DFT results

Q: What does RPBE//rev-vdW-DF2 give for Nb4C3 [Pm-3m] (remark: not checked against measurements; has imaginary modes)?
A: The formation energy is -0.42 eV/atom.

Q: What does RPBE on rescaled r2SCAN geometries give for MoN [Pnma]?
A: The formation energy is -0.23 eV/atom.
In experiments on MoN (phase not stated), the formation enthalpy is -0.369 eV/atom.

Q: What does optB88-vdW//rev-vdW-DF2 give for Ta2P [Pnnm] (remark: not checked against measurements)?
A: The formation energy (from solid Ta and black phosphorus) is -0.70 eV/atom.

Q: What does RPBE//rev-vdW-DF2 give for Zn11Ni2 [I-43m] (remark: not checked against measurements)?
A: The formation energy is -0.14 eV/atom.